RPA on r2SCAN's orbitals predicts that an Al atom inserted into amorphous MgAl2O4 (charge state +3, averaged over cells) (remark: not checked against measurements; a learned potential made the glass; a lower path may be missing; from 1 of 2 cells) has a change from r2SCAN in the barrier to migrate 10 Å from the lowest site of 0.01 eV.